InAl2As3 (space group No. 36) | DFT (PBEsol) | heat of formation -0.4 eV atom⁻¹
Hf2ZrSn2S10 (space group Cm), sheet, 1 layer | HSE06+D3(BJ) (remark: doubtful: it includes the strain energy of another functional's geometry) | heat of formation -1.2 eV atom⁻¹
Bi3SbGa2Te9 (space group No. 8) | rVV10 | heat of formation -0.2 eV atom⁻¹
Cu2ZnIn2SeS4 (space group No. 8) | SG4 (remark: doubtful: it includes the strain energy of another functional's geometry) | heat of formation -0.5 eV atom⁻¹
ordered Mg0.5Zn0.5Te (space group No. 33) | PET-OMAD-S (machine-learned potential) | heat of formation -0.6 eV atom⁻¹
ordered Sn2CdTe1.5S1.5 (space group No. 38) | optB86b-vdW (remark: doubtful: it includes the strain energy of another functional's geometry) | heat of formation -0.4 eV atom⁻¹
HfPtSe3Te (space group C2/m), sheet, 1 layer | HSE06+D3(BJ) (remark: doubtful: it includes the strain energy of another functional's geometry) | heat of formation -0.7 eV atom⁻¹
Ca2Nb4Ir3Pt (space group No. 38) | DFT (r2SCAN) | heat of formation -0.5 eV atom⁻¹
dicobalt nitride (space group No. 58) | hybrid DFT (HSE06) (remark: doubtful: it includes the strain energy of another functional's geometry) | heat of formation 0.6 eV atom⁻¹
Ti5In6 (space group No. 71) | hybrid DFT (HSE06) (remark: doubtful: it includes the strain energy of another functional's geometry) | heat of formation -0.1 eV atom⁻¹
TiNiAs (space group No. 62) | SevenNet-l3i5 (machine-learned potential) | heat of formation -0.8 eV atom⁻¹
TiNb5Co16Al2 (space group No. 69) | DFT (PBEsol) | heat of formation -0.3 eV atom⁻¹
IrPtGe4 (space group I41/amd) | r²SCAN-L (remark: doubtful: it includes the strain energy of another functional's geometry) | heat of formation -0.2 eV atom⁻¹
In3P2As (space group No. 186) | mBEEF (remark: doubtful: it includes the strain energy of another functional's geometry) | heat of formation -0.3 eV atom⁻¹
SnTaO3 (space group C2) | AM05 (remark: doubtful: it includes the strain energy of another functional's geometry) | heat of formation -2.1 eV atom⁻¹
TaMoRu2Ni2Si6 (space group No. 8) | DFT (r2SCAN) | heat of formation -0.3 eV atom⁻¹